Simulation summary

crystal; space group; system; theory; remark; result
H interstitial in amorphous In-Zn-O (In:Zn = 1:2); -; independent structural model 3 with 156 atoms; r²SCAN + transition-state theory; "a learned potential made the glass; the activation energy is too high, to judge by measurements"; "log10 of the defect diffusion coefficient in cm²/s for charge state +1 at 100 °C -16.6; log10 of the defect diffusion coefficient in cm²/s for charge state +1 at 200 °C -13.5; log10 of the defect diffusion coefficient in cm²/s for charge state +1 at 300 °C -11.4; log10 of the defect diffusion coefficient in cm²/s for charge state +1 at 400 °C -9.9"
zirconium disilicide; Cmcm, orthorhombic; point defect Arᵢ, ground-state site, kick-out geometry with Ar on the Si site, Ar neighbors: 2 Zr and 7 Si, matrix Si shifted off-lattice; r2SCAN; rough, from a coarse k-mesh; defect relaxation volume 27.4 Å3
a-GaZnO (Ga:Zn = 2:1); -; "O atom (of a hydroxyl; neighbours Ga at 1.91 Å (which has 3 O), Zn at 1.98 Å (4 O); H at 0.966 Å; 0.97 Å from the defect) at interstitial H (charge -1; as a hydroxyl; nearest metals Zn at 2.3 Å, Ga at 2.5 Å, Ga at 3.1 Å, Zn at 3.4 Å and Ga at 3.4 Å)"; LAK ΔSCF on r²SCAN geometries; "a learned potential made the glass; metals trap two of the electrons; without the cell's charged background, about 0.2 eV higher per unit of positive charge"; O 1s XPS binding energy shift vs. the mean over O atoms in the defect-free film 0.43 eV
reaction NiCp(NO)* → Ni(NO)* + (Cp)* on Ni-terminated δ-Ni2Si(100) (axes b < a < c) precovered with 7.6 H per nm²; -; simulation cell of 1.05 nm² in the surface plane; RPBE//rev-vdW-DF2; "the barrier may be too high, as the path starts above the reactants' lowest state; the layer rearranges into a higher form than its reference, and a lower one may exist"; saddle-point energy with respect to the gaseous reactant 1.07 eV
monoclinic ZrO2; P21/c; Pt on Zr's site, net spin 1 μB at charge -3 and 0 μB at charge -4, in a metastable form at charge -4; HISS; "one charge is never the lowest (negative U); it has rearranged away from the named sites; a lower electronic state was found; the host also self-traps holes; such values missed their lab check"; vertical transition energy for radiative hole capture, initial charge state -4 3.82 eV
the reaction Cu(P(CH3)3)(Cp)* → Cu(cyclo[CCHCHCHCH])(P(CH3)3)* + H* on Cu(111); -; -; optB88-vdW//rev-vdW-DF2; "this method puts whole depositions too far uphill; an adsorbate's ring lies on the surface, and has nearly left its metal"; energy of reaction with all species adsorbed separately 0.17 eV
a-GaZnO (Ga:Zn = 1:1); -; "Ga atom (bonded to 4 O; 2.94 Å from the defect) at an O vacancy (charge +2; the missing O was bonded to 2 Ga and 1 Zn; nearest metals Zn at 2.5 Å, Ga at 2.9 Å, Ga at 2.9 Å, Zn at 2.9 Å and Ga at 3.1 Å)"; r2SCAN; "not checked against measurements; a learned potential made the glass; includes a lasting rearrangement of the glass; without the cell's charged background, about 0.2 eV higher per unit of positive charge; with the core hole its sign may differ"; "initial-state Ga 1s binding energy relative to the average for gallium in the defect-free film 0.29 eV; Ga 1s binding energy shift in the initial-state approximation, relative to the same atom without the defect 0.07 eV"
amorphous In-Ga oxide (In:Ga = 2:1); -; "O atom (bonded to 3 In and 1 Ga; 2.83 Å from the defect) at an O vacancy holding one H (charge +1; as H on metal; the missing O was bonded to 2 In and 1 Ga; nearest metals Ga at 1.9 Å, In at 2.1 Å, In at 2.4 Å, Ga at 3.0 Å and In at 3.1 Å)"; r2SCAN; "not checked against measurements; a learned potential made the glass; without the cell's charged background, about 0.2 eV higher per unit of positive charge; with the core hole its sign may differ"; "initial-state O 1s binding energy relative to the average for oxygen in the defect-free film 0.34 eV; O 1s binding energy shift in the initial-state approximation, relative to the same atom without the defect 0.17 eV"
hexagonal gallium nitride; -; V(Ga)-Si(Ga) pair, charge -2, C1 symmetry, local vibrational mode: the highest of 6 found about its light atoms, mainly a stretch of N-Si; r2SCAN; the defect has a further local mode, which wasn't calculated; "fraction of the mode's kinetic energy on one N atom 1.69 Å from the defect Si atom 0.72; fraction of the mode's kinetic energy localized on the defect's Si atom 0.24; vibration angle of the defect's Si atom with respect to the c-axis 68 deg"
normally bonded Si-N pair near the polar-face 4H-SiC/nitrided SiO₂ interface; -; 0.3 Å into the amorphous SiO2 from interface 1, the Si face, (0001), of 4H-SiC against nitrided SiO2, total charge 0, reaction: Si-N + HF → Si-F + H-N; HISS; "one path at one site in one model; an end point may not be fully relaxed; not checked against measurements"; final-state energy, E_FS, with the bare neutral site and HF in the gas phase as the energy zero 0.96 eV
β-Si₃N₄(101̄0) surface with 4.5 NH₂ groups and 4.5 NH groups per nm²; -; "etch step (*N)2SiF2 + HF(g) + H2O(g) → (*N)SiF3 + *NH + H2O(g) (HF breaking the Si-N back bond, with H2O as the proton's relay; once the site has reacted with 1 HF), periodic slab with a lateral area of 1.32 nm²"; r²SCAN+rVV10; so low a frequency is only rough; lower bound on the imaginary frequency of the transition state 149 cm-1
the reaction MoH2Cp2* → MoH2(cyclo[CCHCHCHCH])(Cp)* + H* on Si-terminated tetragonal MoSi2(112) precovered with 3.0 (Cp) per nm²; -; 1.65 nm² cell; RPBE//rev-vdW-DF2; "the search may have missed a lower arrangement of the layer; it binds differently on the clean surface"; change in transition-state energy from the clean surface, with both energies relative to the gas 1.40 eV
GeH₂(GeH₃)-GeH₃ + H₂O₂ reaction in water (Ge–Ge bond oxidation, Ge cluster model); -; microsolvated by 6 additional waters, 1 mol/L etchant, concerted oxidation; ωB97M-V/C-PCM//B3LYP-D4; "this method missed its lab check; the change with temperature is unreliable; ωB97M-V's barriers for Ge and SiGe are far above those from measured etch rates"; log10 of the per-bond transition state theory rate in s⁻¹ at 80 °C in 1 M etchant -15.9
heavily Pb-doped Si₃Ge (P-4m2) with 3.12% substitution on the Ge sublattice (3.8×10²⁰ cm⁻³); -; non-SOC calculation, ordered alloy host at its undoped r2SCAN lattice constants, periodic neutral impurity array; LAK on r²SCAN geometries; the same calculation in HSE06 missed its lab check; computed doping-induced band gap change between the host-like band edges -0.065 eV
2H-WSe2; P63/mmc; Cl on Se's site next to Cl on Se's site, 2H polytype, at the measured lattice, charge -1, C2v but nearly D3h symmetry, local vibrational mode: the only one, in a phonon gap; r2SCAN; -; "fraction of the mode's kinetic energy on one of the two Cl atoms of the defect 0.24; fraction of the mode's kinetic energy on the other of the two defect Cl atoms 0.23; tilt of the oscillation direction away from the c-axis for one of the two Cl atoms of the defect complex 85 deg"
gaseous Mo(MeCp)(CO)2; -; name: dicarbonyl(methylcyclopentadienyl)molybdenum; binary-encounter-Bethe (BEB) theory on Hartree-Fock orbitals with an ωB97M-V threshold; "not checked against measurements; its ionization threshold is unsure"; total cross section for ionization by electron impact at 8 eV 0.157 Å²
w-aluminum nitride; -; Zr(Al)-Ge(Al) pair, charge -1, spin 1/2, about Cs symmetry, nucleus: N with 3 Al at 1.88 to 1.90 Å and 1 Ge at 1.98 Å, 4.09 Å from the atom with the most spin, mean of 2 alike; DD-PBE0 on HSE06 geometries; -; "¹⁴N Fermi contact hyperfine constant 10.2 MHz; nitrogen-14 anisotropic hyperfine parameter (A∥ − a)/2 1.11 MHz; C_Q(¹⁴N) 1.43 MHz; spin density integrated over the atom's Voronoi cell 0.022 electrons"
V_Si near the interface of SiO₂ on strain-relaxed Si₀.₇₅Ge₀.₂₅(001); -; 7.9 angstroms inside the Si₀.₇₅Ge₀.₂₅ from interface 1, at a site with 1 Ge and 3 Si bonds; HSE06; "one site in one model; the defect moves or rebonds away from this site; this method missed its lab check"; "ε(0/-1) − E_VBM, Si₀.₇₅Ge₀.₂₅ 0.43 eV; conduction band minimum of Si₀.₇₅Ge₀.₂₅ minus the (0/-1) charge transition level 0.58 eV; defect level (0/-1) above E_V of a-SiO₂ 4.60 eV; trap depth below the conduction band of amorphous SiO₂, 0/-1 transition 2.88 eV; ε(-1/-2) − E_VBM, Si₀.₇₅Ge₀.₂₅ 0.72 eV; conduction band minimum of Si₀.₇₅Ge₀.₂₅ minus the (-1/-2) charge transition level 0.29 eV"
unterminated a-Al₂O₃ slab; -; "etch step *OH + *OH → *O + H2O(g) (H2O forming from OH and a neighbouring OH; once the site has reacted with 2 HF), at a site with one O that starts bonded to H at 0.97, Al at 1.86 and Al at 1.87 Å, whose 0.97 Å bond breaks, 1.11 nm² cell"; HSE06-D3(BJ)//r²SCAN+rVV10; "one patch of a glass that a learned potential made; the initial surface may have a lower form"; "computed initial thin-slab band gap including surface states 5.51 eV; highest occupied level of the slab relative to the vacuum level before reaction -8.19 eV; energy of the lowest unoccupied state of the initial slab, referenced to vacuum -2.68 eV"
the aqueous cleavage of the Si-O bond of Si(OSiH3)(OH)2-OH (a cluster model of SiO2) by HF2⁻ with NH4⁺; -; 3 further explicit waters, etchant at 1 mol/L, its parts already together, associative path; LC-ωPBE-D3(BJ)/SMD//B3LYP-D4; this method missed its lab check; "G_rel of the reactant complex (RC) at 25 °C, with the infinitely separated reactants set to zero 17.4 kJ/mol; ΔG at 25 °C from the separated reactants to the first transition state (Si–F bond formation with hydrogen transfer) 47.7 kJ/mol; relative Gibbs energy of intermediate 1 (adduct, 25 °C, separated reactants = 0) 33.9 kJ/mol; G_rel of intermediate 2 (adduct, 25 °C, reference: reactants at infinite separation) 24.2 kJ/mol; relative Gibbs energy of intermediate 3 (adduct, 25 °C, separated reactants = 0) 32.0 kJ/mol; Gibbs energy ΔG of the Si–O bond-breaking transition state TS3 at 25 °C referenced to infinitely separated reactants 38.1 kJ/mol"
amorphous phase of In-Ga-Zn-O with 1:3:6 cation stoichiometry; -; "Zn atom (bonded to 5 O; 3.83 Å from the defect) at an O vacancy with one H 3.6 Å away (charge -1; as H on metal; the missing O was bonded to 4 Zn; the metals nearest to the vacant site are Zn at 1.6 Å, In at 1.6 Å, Zn at 1.9 Å, Zn at 3.3 Å and Zn at 3.5 Å)"; LAK on r²SCAN geometries; "such values missed their lab check; a learned potential made the glass; metals trap two of the electrons, and in HSE06 such forms are almost never as stable as charge +1"; ⁶⁷Zn quadrupolar coupling constant C_Q 17.6 MHz
tetragonal BTO; P4mm, tetragonal; point defect Au(Ti), μ_i = μ_i(pure element) for every species; HSE06; "the perfect host is probably unstable at 0 K; a hybrid suits this metal reservoir poorly; not checked against measurements"; "E_form (E_F at midgap) 10.80 eV; stable charge state q at midgap E_F -1 e; energy of formation for net charge +1 with the electron chemical potential at the VBM 10.16 eV; energy of formation for net charge -1 with the electron chemical potential at the VBM 12.47 eV; energy of formation for net charge -2 with the electron chemical potential at the VBM 14.53 eV; energy of formation for net charge -3 with the electron chemical potential at the VBM 17.02 eV"
cubic STO; -; vanadium-on-Sr substitution; r²SCAN with HSE06 band edges; "a further charge may be stable; this method missed its lab check"; "highest stable charge q 3 e; lower end of the stable charge-state range 0.00 e"
F diffusion along the (11-21)[1-100] symmetric tilt grain boundary in hcp Ru; -; -; RPBE; the same calculation in r2SCAN missed its lab check; "relative energy of substitutional F, referenced to the most stable F state there 0.00 eV; energy of substitutional F paired with an Ru-site vacancy, relative to the lowest-energy F state there 0.87 eV; interstitial F energy relative to the most stable F site there 1.42 eV"
hydroxylated α-cristobalite SiO₂(101) (single silanols, 4.9 OH/nm²); -; "band of the bend of OH bonded to Si (mixed with the Si-O stretch of OH bonded to Si; motion of the slab's own bonds; the higher in wavenumber of 2 such; 4 modes per cell) at the reacting site before the step O-SiMe3* + AlCl3 → O-AlCl2* + SiMe3Cl (earlier: SiMe3(NMe2) binds at O-H and loses NMe2 as HNMe2), lateral cell size 1.6 nm²"; r²SCAN+rVV10; such values missed their lab check in r2SCAN+rVV10; intensity-weighted average harmonic wavenumber 983 cm-1
ditungsten carbide; P3̄1m, trigonal; point defect Cd(W), Δμ_i ≤ 0 and vacancy E_f ≥ 0 as the only bounds on the rich limits, no limits from other compounds; RPBE on r²SCAN geometries; not checked against measurements; "heat of solution of bulk cadmium at the W-rich limit 2.68 eV; heat of solution of bulk cadmium at the C-rich limit 2.63 eV"
Ta₅N₆; P6₃/mcm, hexagonal; point defect Liᵢ; r2SCAN; "not checked against measurements; the ideal crystal is unstable in this method"; solution energy of Li relative to bulk Li -1.02 eV
cyclo[C(CH₂CH₃)(SiH₃)CHCHCHCH]_ads → cyclo[C(CH₂CH₃)(SiH₂)CHCHCHCH]_ads + H_ads at the Co/Si-terminated CoSi₂(110) surface; -; -; RPBE//rev-vdW-DF2; not checked against measurements; energy of reaction with all species adsorbed separately -0.46 eV
[TeOCl(OH)₂(H₂O)]⁻(aq); -; five-coordinate square pyramid, singlet state; B3LYP-D4/C-PCM with 12 explicit outer waters; -; "Te–Cl bond length (avg.) 2.857 Å; mean bond length ⟨Te–O_oxo⟩ 1.870 Å; d_avg(Te–OH) 2.007 Å; average tellurium–water bond length 2.858 Å; number of solute–H···OH₂ hydrogen bonds to the outer waters 3; n_HB accepted from outer-shell waters 7"
the gas-phase oxidative addition Pt(acac)2 + N2H4 → Pt(acac)2(NH2)2; -; acac: acetylacetonate; transition-state theory with Eckart tunneling on r²SCAN-D4//ωB97X-D3(BJ); "the same calculation in ωB97M-V missed its lab check on rates; spin-contaminated; may be far slower at low pressure"; "common logarithm of the high-pressure limiting rate coefficient in cm³ molecule⁻¹ s⁻¹ at 100 °C -41.6; common logarithm of the high-pressure limiting rate coefficient in cm³ molecule⁻¹ s⁻¹ at 200 °C -35.7; common logarithm of the high-pressure limiting rate coefficient in cm³ molecule⁻¹ s⁻¹ at 300 °C -31.7; common logarithm of the high-pressure limiting rate coefficient in cm³ molecule⁻¹ s⁻¹ at 400 °C -29.0"
V_As–F complex near the interface of Al₂O₃ with As-terminated GaAs(001); -; 0.7 Å inside the GaAs from interface 1, where its top As-terminated (001) surface meets Al₂O₃; HSE06; "one site in one model; the defect moves or rebonds away from this site; includes a wider rearrangement of the stack; its depth differs with its charge; not checked against measurements"; F binding energy, E_F at the valence band top of GaAs, reference interstitial F 8.9 Å into GaAs, positive when bound 4.06 eV
rutile GeO2 (P42/mnm) with Mo on 4.17% of the Ge sites (1.5×10²¹ cm⁻³); -; periodic array of neutral dopants, at the undoped r2SCAN lattice, no spin-orbit coupling; r2SCAN; not checked against measurements; computed host bandgap before doping 2.453 eV